Simulation summary

dimer-reconstructed Si(100)-(2×1) surface with each dimer atom capped by one H, etch step (*Si)2(*SiH)Si(OH) + HF(g) → (*Si)2SiF(OH) + *SiH2 (HF breaking the Si-Si dimer bond), 1.18 nm^2 surface supercell
functional: RPBE//r2SCAN+rVV10
remark: not checked against measurements
pre-reaction adsorption energy, negative for a bound state: -0.19 eV
reaction energy ΔEr from the isolated reactants to the product: -0.93 eV

OH-terminated SiO2(101) (α-cristobalite, single silanols, 4.9 OH nm⁻²), etch step (*O)SiF3 + CHF3(g) → *OCHF2 + SiF4(g) (CHF3 breaking the last Si-O back bond; once the site has reacted with 2 HF), supercell cross-section 1.63 nm²
functional: RPBE//r2SCAN+rVV10
remark: not checked against measurements
pre-reaction adsorption energy (negative = favorable): 0.05 eV
net energy change from isolated reactants to isolated products: -0.11 eV
ΔEr for the most favorable site identified (isolated reactants → isolated products): -0.18 eV
energy change on forming the adsorbed products from the separated reactants: 0.17 eV
energy required to desorb the volatile reaction product: -0.28 eV